Computed values

| compound | system | method | dNN(Zr–S) at q = +1 [Å] | zirconium displacement from the lattice site in the +1 charge state [Å] | dNN(Zr–S) at q = -1 [Å] | zirconium displacement from the lattice site in the -1 charge state [Å] |
|---|---|---|---|---|---|---|
| stibnite antimony trisulfide | substitutional Zr impurity at the Sb site, substitutional on Wyckoff letter c (multiplicity 4), sulfur coordination number 5, mean neighbour distance 2.70 Å | DD-RSH-CAM | 2.59 | 0.32 | 2.59 | 0.34 |